Formula  Case  Functional  Remark  Result
amorphous Ga-Zn mixed oxide with a molar Ga-to-Zn ratio of 2:1  O atom (bonded to 2 Ga and 1 Zn; 3.38 Å from the defect) at interstitial H (charge -1; as a hydroxyl; nearest metals Zn at 2.3 Å, Ga at 2.4 Å, Zn at 2.9 Å, Ga at 2.9 Å and Ga at 3.1 Å)  r²SCAN  not checked against measurements; a learned potential made the glass; metals trap two of the electrons; includes a lasting rearrangement of the glass; without the cell's charged background, about 0.2 eV higher per unit of positive charge; with the core hole its sign may differ  initial-state chemical shift of the O 1s binding energy from its mean in the defect-free film -0.81 eV; initial-state O 1s core-level shift (CLS) from the same atom's binding energy in the pristine structure -0.83 eV
melt-quenched amorphous InGaZnO<sub>4</sub> (quench rate 3 K/ps)  O atom (neighbours Ga at 1.86 Å (which has 4 O), Ga at 1.89 Å (4 O), In at 2.17 Å (4 O); 2.4 Å from the defect) at an O vacancy (charge 0; the missing O was bonded to 2 In and 1 Ga; nearest metals In at 1.4 Å, In at 2.3 Å, Ga at 2.4 Å, In at 3.1 Å and Zn at 3.2 Å), 1 eV broadening, energy scale calibrated to ZnO's measured peak  r2SCAN with half a core hole  not checked against measurements; a learned potential made the glass  O K-edge absorption cross section at the 1st of 3 peaks 1.12 Mb; O K-edge absorption cross section at the 2nd of 3 peaks 1.10 Mb; O K-edge XANES peak cross-section (peak 3 of 3) 0.48 Mb